Computed values

We ran HSE06 hybrid DFT on orthorhombic InCoSr (space group Pnma, no. 62) and found that its elastic Debye temperature is 219.6 K.
We ran DFT (PBEsol) on orthorhombic Pt₃Ag₂IrMo₂ (space group Pmm2, no. 25) (lattice fixed to that of Mo₂IrCo₂Pt₃) and found that its elastic Debye temperature is 363.1 K.
When orthorhombic In₄P₂NSb (space group Pmm2, no. 25) is calculated with PET-OMat-S (machine-learned potential), the elastic Debye temperature is 255.3 K.
When orthorhombic Al₂Te₃ (space group Imm2, no. 44) (lattice fixed to that of Ga₂Te₃) is calculated with DFT (PBEsol), the elastic Debye temperature is 207.7 K.